RbTlPbS2 (space group P21/m) by r²SCAN+rVV10 → calculated least direct gap 1.70 eV
AgGe3SbTe5 (space group R3m) by HSE06 → calculated band gap 0.49 eV
SmRh2Ga7 (space group I4/mmm) by r2SCAN (remark: 4f moments left out) → net moment 0.00 μB per atom
TbAs (space group Fm-3m) by r²SCAN+rVV10 (remark: 4f levels left out) → calculated band gap 0.00 eV